Simulation summary

[DFT-r2SCAN] TlAuSe (C2/m, no. 12), point defect Bi_Se, 1 out of 12: substitution energy = 1.51 eV
[rVV10] HMnCl3 (P-1, no. 2) (remark: not the ground state; doubtful): mean electron effective mass = 2.24 m_e
[BEEF-vdW] LaScNi4 (P6/mmm, no. 191): formation energy = -0.36 eV/atom
[PBEsol+DMFT] PdAgTl2Cl6 (Fm-3m, no. 225): largest lasting moment of a d shell in the paramagnet = 0.276 μB, largest instantaneous moment of a d shell = 1.064 μB
[DFT-r2SCAN] Ta2Ru5As (100) (Pbam, no. 55), t_film = 5.4 Å: surface energy = 2.67 J/m2
[DFT-HSE06] Cs2SnBr3ClI2 (Fmm2, no. 42): energy of mixing from Cs2SnBr4I2 and Cs2SnCl4I2 in the I4/mmm structure = 1.101 meV/atom
[DFT-HSE06] LaPdAl11 (C2/m, no. 12): density of states within about 0.4 eV of the Fermi level = 0.372 states/eV per atom
[DFT-r2SCAN] FePd3Cu (Cmcm), (100) surface, 3.9 Å film: calculated band gap = 0.00 eV
[MS-PBEl] IrGaO4 (I4_1md, no. 109): density of states within about 0.4 eV of the Fermi level = 0.362 states/eV per atom
[DFT-HSE06] ordered NbWS2.5Se1.5 (P1, no. 1), point defect Cl_Se (site 1 of 3), 1 out of 6: density of states within about 0.4 eV of the Fermi level = 0.293 states/eV per atom
[DFT-r2SCAN] hcp Al (10-11), t_film = 19.6 Å: mean distance to the nearest neighbour = 2.812 Å, distance between the film's outermost nuclei = 17.58 Å, shortest distance between two atoms = 2.805 Å
[DFT-r2SCAN] In3GaAl2P6 (Pm, no. 6), neutral point defect Ga_Al (site 1 of 2), periodic cell with 24 atoms: mean outward shift of the defect site's first shell of neighbours = 0.002 Å, largest shift of a host atom = 0.005 Å
[DFT-r2SCAN] AuCu2In (I-4m2, no. 119), point defect Ag_Au, 1 out of 9: lattice constant a = 3.912 Å, lattice constant c = 8.031 Å, mean distance from the doped site to its 12 nearest neighbours = 2.791 Å, change in volume per atom = -0.010 %
[DFT-PBEsol] Pt10NiPd (Cm, no. 8): net magnetic moment = 0.19 μB/atom
[r2SCAN+rVV10] MgRh2In (Fm-3m, no. 225): density of states within about 0.4 eV of the Fermi level = 0.329 states/eV per atom
[DFT-PBEsol] HfCuGeSi (100) (P4/nmm, no. 129), t_film = 11.1 Å: density of states within about 0.2 eV of the Fermi level = 0.463 states/eV per atom